First-principles data

tantalum molybdenum nitride (TaMoN) (space group R3m, no. 160), (11$\bar{2}$0) surface plane, 4.4 Å thick film by hybrid DFT (HSE06) => computed band gap E$_{g}$ 0.0 eV
K2Pd3Te4 (space group Fmmm), (001) surface, 13.5 Å film by PBEsol+SOC => EA 3.1 eV
CsTl2NbTe4 (space group I-42m), (100) surface, 20.5 Å film by hybrid DFT (HSE06) => computed lowest direct band-gap energy E$_{dir}$ 1.861 eV
Cd$_{2}$Pb$_{6}$SeTe$_{7}$ (space group Pm, no. 6), neutral V$_{\mathrm{Cd}}$ (next to 6 Te), 32-atom simulation cell, with respect to the elemental phases by DFT (PBEsol) (remark: doubtful) => defect formation energy 1.5 eV
thallium zinc chloride (TlZnCl$_{3}$) (space group Cc, no. 9), neutral V$_{\mathrm{Cl}}$ (site 3 of 3), 30-atom simulation cell, with respect to the elemental phases by DFT (PBEsol) => defect formation energy 3.5 eV
Ag-In compound Ag$_{9}$In$_{4}$ (space group P$\bar{4}$3m, no. 215), neutral Ag$_{\mathrm{In}}$ (9-fold site), 52 atoms per supercell by DFT (r2SCAN) => average nearest-neighbor outward relaxation at the defect site -0.039 Å, displacement d$_{max}$ of the most displaced host atom 0.115 Å
Mg4Zn3 (space group P63/m), (0001) surface, 6.9 Å film by r²SCAN+D3(BJ)-ATM => surface energy γ 0.9 J/m2
SnGeSSe (space group P2$_{1}$/m, no. 11) by DFT (LDA) => harmonic mean of the directional hole effective masses 0.190 m0, G$_{Hill}$ 23.33 GPa, modulus of elasticity (Hill average) 58.50 GPa, Hill-averaged Poisson ratio 0.254